{"compound": "strontium palladium bismuth phosphide SrPd2BiP", "space_group": "I4mm, tetragonal", "method": "PET-OMat-S (machine-learned potential)", "volume per atom [Å³/atom]": 22.3}
{"compound": "titanium tantalum nitride TiTaN2", "space_group": "P-6m2, hexagonal", "method": "PET-MAD-S 1.6 (machine-learned potential)", "volume per atom [Å³/atom]": 10.0}
{"compound": "TiTaGeSi3", "space_group": "C222, orthorhombic", "method": "PET-OMat-S (machine-learned potential)", "volume per atom [Å³/atom]": 14.9}
{"compound": "lithium rhodium indium oxide Li2RhInO4", "space_group": "P-3m1, trigonal", "method": "PBE", "volume per atom [Å³/atom]": 13.1}
{"compound": "PbSi4Ge5", "space_group": "Cm, monoclinic", "method": "PBEsol", "volume per atom [Å³/atom]": 22.9}
{"compound": "GeBiSbTe4", "space_group": "I-4m2, tetragonal", "method": "PBEsol", "volume per atom [Å³/atom]": 31.3}
{"compound": "palladium bismuth selenide Pd3Bi2Se2", "space_group": "C2/m, monoclinic", "system": "(010) biaxial strain, ε = +2%", "method": "PBEsol", "volume per atom [Å³/atom]": 21.8}
{"compound": "Ga2AlBAs4", "space_group": "Cm, monoclinic", "method": "LDA", "volume per atom [Å³/atom]": 19.8}